Computed values

Compound; Symmetry; Case; Functional; Remark; Result
gas-phase dissociative electron attachment e⁻ + Si(OMe)3(acac) → Si(OMe)2(acac)⁻ (rearranged) + OCH3; -; acac: acetylacetonato; B2GP-PLYP-D3(BJ)//ωB97X-D3(BJ); not checked against measurements; reaction threshold energy from thermochemistry at 0 K 2.66 eV
Co substituting for Si at the (113) twin boundary in C54 TiSi2; -; 1.4 solutes/nm², a < b < c setting; r2SCAN; not checked against measurements; segregation energy from the same sort of site in bulk TiSi2 (negative if bound) at the most stable site -2.51 eV
heavily tellurium-doped β-Ga2O3 (C2/m) with dopants occupying 4.17% of the gallium sites (1.6×10²¹ atoms/cm³); -; neutral dopants periodically arranged on Cs sites with 6-fold oxygen coordination, undoped lattice constants from r2SCAN, SOC omitted; LAK on r2SCAN geometries; "not checked against measurements; another form is close in energy, and other methods may prefer it"; "doped-to-undoped conduction band velocity ratio at the filling level for one electron per dopant, corrected for supercell band folding 0.90; Bloch spectral weight of the unfolded CB where EF would lie if each dopant donated one electron 82 %; Te-derived fraction of the conduction band (CB) at the nominal Fermi level for one electron per impurity 6.2 %; contribution of the replaced host atom to the conduction band before doping, at the Fermi level for one electron per dopant 2.1 %"
Cl on O's site in amorphous InGaZnO4 of low density (5.24 g/cm³); -; mean over sites; r2SCAN + transition-state theory; "a learned potential made the glass; not checked against measurements; only 4 of 8 sites gave a value; a lower hop is often missed; one hop doesn't show how mobile it is"; "log10 of the Cl jump frequency per second via the lowest-barrier path, q = +1, at 100 °C -5.9; log10 of the Cl jump frequency per second via the lowest-barrier path, q = +1, at 250 °C -0.5; log10 of the Cl jump frequency per second via the lowest-barrier path, q = +1, at 400 °C 2.5"
GaN(10-10), with one OH on each top Ga and one H on each top N; -; recoil ejection of Ga(OH) from the surface, kick along the outward normal to the group Ga(OH) as a whole, which has 3 Ga-N bonds to the surface and whose Ga lies 2.15 Å below the highest atom, 0.99 nm² cell at 0 K; r2SCAN; -; "average Ga-N bond length to the surface before the kick 1.95 Å; Ga–O distance inside the group before the recoil kick 1.83 Å; O–H distance inside the group before the recoil kick 0.97 Å; net Bader charge on the group before the kick 1.03 e; Bader charge on the kicked Ga atom before the kick 1.69 e; average net atomic charge (Bader) per N atom bonded to it before the recoil is applied -1.58 e"
hydroxylated monoclinic HfO2(-111), with 2.3 terminal OH and 2.3 bridging OH per nm²; -; "Cl atom (in Cl2P; bonded to P, and to Hf of the surface) of reacted PCl3 (split into Cl2P (on Hf and O) and Cl (on Hf)), coverage 0.76 per nm²"; HSE06 ΔSCF on r2SCAN+rVV10 geometries; "not checked against measurements; other products may be lower"; Cl 2p3/2 binding energy shift relative to Cl bonded to P in gas-phase PCl3 -2.14 eV
Cl–H bond scission in adsorbed HCl on Ru(0001) with a Cl precoverage of 6.9 × 10^14 cm⁻²; -; lateral cell area: 1.02 nm²; harmonic transition-state theory on rev-vdW-DF2; "this method missed its lab check on clean surfaces' barriers; the saddle is mainly another motion than the bond's breaking"; log10 of the reverse rate constant in s⁻¹ at 300 °C, per site at unit coverages 5.7
diamond-cubic germanium; Fd-3m, cubic; substitutional S paired with F at an interstitial site, at the measured lattice, charge +1, C3v symmetry, atom: the defect's F, with 1 Ge as neighbours; r2SCAN; the cell may be too small; "Einstein frequency along the stiffest axis (all other atoms fixed) 437 cm-1; ν̃_E (intermediate-stiffness axis, all other atoms fixed) 239 cm-1; ν̃_E (softest axis, all other atoms fixed) 237 cm-1"
interstitial O near the interface of SiO2 on GaN(1-100); -; 0.7 Å into the amorphous SiO2 from interface 1, bonded to 2 Ga + 1 Si at charge +2, bonded to 1 Ga + 1 Si at charge -2; HISS; "one site in one model; shallow levels aren't counted; includes a wider rearrangement of the stack; the defect moves or rebonds away from this site"; "charge state with minimum formation energy at the GaN VBM 2 e; stable charge state at the CBM of GaN -2 e"
ZrN(100)-supported Nb_6 cluster (bare support); -; lowest-energy 3D or upright configuration; r2SCAN+rVV10; the program warned about an electronic state; "d_min(Nb-Nb) in the cluster 2.45 Å; shortest distance to a surface N atom 2.05 Å; net Bader charge of the cluster 0.09 e; Hirshfeld net spin population N↑ − N↓ of the cluster 2.6 μB; adhesion energy relative to the free cluster frozen in its supported geometry (positive = bound) 17.44 eV"
the reaction Hf(NH3)Cl* → Hf(NH3)* + Cl* on Hf/N-terminated HfN(100); -; -; harmonic transition-state theory on RPBE//rev-vdW-DF2; -; "200 °C forward rate constant, log10(k/s⁻¹) 5.1; 300 °C forward rate constant, log10(k/s⁻¹) 6.3; 400 °C forward rate constant, log10(k/s⁻¹) 7.2"
V_O in amorphous In-Ga-Zn-O (In:Ga:Zn = 3:2:1 at. ratio); -; averaged over 4 sites whose O site has 3 In and 1 Ga neighbours; HSE06; "a learned potential made the glass; not checked against measurements; the RPA puts such levels lower in energy; some of its traps are shallow in r2SCAN, and may ionise in a larger cell; at some sites another trap is over 1 eV lower"; (+2/0) charge transition level below the conduction band minimum, after any downhill hop in each charge state -0.49 eV
AlN (aluminum nitride); F-43m, cubic; cleavage along the (100) plane, cleavage between adjacent N and Al planes spaced 1.09 Å apart; r2SCAN; -; "broken-bond density 21.0 per nm²; constrained (uniaxial-strain) modulus M normal to the plane 310 GPa"
a bilayer of PtSSe (Se-Pt-S from the bottom) on PtS2 midway between AbC AcB and AbC BaC stacking; -; sites lettered from the bottom, anions in capitals, strained to a common lattice; optB86b-vdW; not checked against measurements; electrostatic potential offset between vacuum plateaus (top minus bottom) -529.9 mV
oxygen vacancy near the a-La2O3/a-SiO2 interface; -; interface 2, depth 1.5 Å into a-La2O3, 4 lanthanum neighbors; HSE06; "one site in one model; the glass itself may hold the carrier; a lower electronic state wasn't relaxed; the defect moves or rebonds away from this site; not converged with the cell's size; this method missed its lab check; includes rebonding"; "vertical defect level above the valence band edge of amorphous La2O3, charge state -1 to 0 3.12 eV; offset ΔQ of the potential energy minima in the configuration coordinate diagram, 0/-1 8.3 amu^½ Å"
bare beta-Si3N4 (0001); -; "band of the rock of CH3 bonded to N (mixed with the N-C stretch of CH2 bonded to C and N; N-C stretch of CH3 bonded to N; the 2nd highest in wavenumber of 3 such; 6 modes per cell) at the reacting site after the step Hf(NEtMe)4 → Hf(NEtMe)3* + NEtMe*, A_cell = 1.5 nm²"; r2SCAN+rVV10; "not checked against measurements; the product may have lower forms"; IR intensity per cell with the field normal to the surface 4.2 km/mol
α-Al2O3; R-3c; Os on Al's site, charge +2, spin 3/2, about C3 symmetry, nucleus: Al with 6 O at 1.84 to 1.98 Å, 3.52 Å from the atom with the most spin, mean of 3 alike; DD-PBE0 on HSE06 geometries; the isotropic part lacks core polarization; "isotropic hyperfine parameter a for ²⁷Al 1.42 MHz; ²⁷Al anisotropic hyperfine constant b (A∥ = a + 2b) 0.60 MHz"
Ir interstitial in a-GeS2; -; EF halfway between the valence and conduction band edges; DD-PBE0 on r2SCAN geometries; "not checked against measurements; a learned potential made the glass; no lower charge was tried; the guest binds to a flaw of the glass in some cells"; q of the most stable charge state -1 e
wurtzite beryllium oxide; -; W replacing Be; r2SCAN with HSE06 band edges; "spin-orbit coupling matters here, and is left out; less sure for a partly filled d or f shell; an unsure finite-size correction; the host's gap may be too narrow"; "transition level ε(4+/3+) measured from the VBM 1.25 eV; transition level ε(4+/3+) measured down from the CBM 8.32 eV; transition level ε(3+/2+) measured from the VBM 2.19 eV; transition level ε(3+/2+) measured down from the CBM 7.38 eV; transition level ε(2+/+) measured from the VBM 4.60 eV; transition level ε(2+/+) measured down from the CBM 4.96 eV"
otherwise clean Si0.5Ge0.5(001)-(2×1) coherently strained to Si (−2.0% strain); -; "reaction BCl* → B* + Cl* (decomposition of an adsorbed fragment; the group's Cl moves to a surface Si atom that is two bonds from its site) bridging the two atoms of one dimer (Si and Si), lateral cell area of 2.36 nm²"; transition-state theory on RPBE//r2SCAN+rVV10; "r2SCAN+rVV10 missed its lab check on barriers; may be too high, as neighbouring dimers tilt alike at a saddle; one random arrangement of the alloy"; "log₁₀ of the first-order rate constant for barrier crossing at 400 °C, in s⁻¹ 4.4; log₁₀ of the first-order rate constant for barrier crossing at 600 °C, in s⁻¹ 6.2; log₁₀ of the first-order rate constant for barrier crossing at 800 °C, in s⁻¹ 7.4; log₁₀ of the first-order rate constant for barrier crossing at 1000 °C, in s⁻¹ 8.2"
InP (F-43m) with Ga replacing 1.56% of the In atoms (3.1×10²⁰ cm⁻³); -; ordered doping with neutral centers, lattice parameters constrained to undoped r2SCAN+rVV10 values, excluding spin-orbit coupling; LAK on r2SCAN geometries; not checked against measurements; "doping-induced valence band edge shift (aligned at the host cores) -0.003 eV; Bloch spectral weight of the VB edge 100 %; Ga contribution to the valence band maximum 0.2 %; doping-induced conduction band edge shift (aligned at the host cores) -0.019 eV; band-unfolding weight of the CBM state 99 %; CBM weight on Ga 1.2 %"
Si-O bond breaking by HF(aq) in SiO2 modeled as a SiF3-OSi(OH)3 cluster; -; plus 6 explicit H2O, etchant conc. 1 M, proceeding associatively; ωB97M-V/C-PCM//B3LYP-D4; this method missed its lab check; "Gibbs free energy of the reactant complex relative to the separated reactants at 25 °C 17.4 kJ mol⁻¹; free energy of TS1 (Si–F formation with H transfer) relative to the isolated reactants at 25 °C 36.4 kJ mol⁻¹; G_rel of the 1st intermediate (adduct, T = 25 °C, referenced to separated reactants) -1.6 kJ mol⁻¹; Gibbs energy at 25 °C of the second transition state, where the silicon–oxygen bond forms, referenced to infinitely separated reactants 17.3 kJ mol⁻¹; ΔG of the second intermediate vs. separated reactants (adduct, 25 °C) 3.0 kJ mol⁻¹; G(TS3, H transfer) − G(isolated reactants) at 25 °C 2.0 kJ mol⁻¹"
layered hexagonal (held flat) Al0.67Sc0.33N with Si on 4.17% of the cation sites and C on 4.17% of the anion sites; -; stress-free, one quasi-random Al30Sc16Si2C2N46 cell; r2SCAN+rVV10; -; "effective coordination number around Al 4.5; average bond length of Al 1.975 Å; effective coordination number around Sc 4.8; average bond length of Sc 2.112 Å; effective coordination number around Si 4.1; average bond length of Si 1.851 Å"
Ir (iridium); Fm-3m, cubic; [1-12]-oriented step edge on the (110) face, obtained from the unreconstructed stepped (5 3 -1) surface with single-layer steps and 4.4 Å terraces; r2SCAN+rVV10 on rescaled PBEsol geometries; "rough, as it depends on the slab's thickness; such dipoles came out smaller than the few measured ones"; dipole moment per step-edge period μ_step (positive for a work function decrease) -0.064 D